First-principles data

a GaB₂N₃(100) slab [Imm2, #44] (4.1 Å thick) was studied in DFT (r2SCAN), where its IP equals 5.83 eV.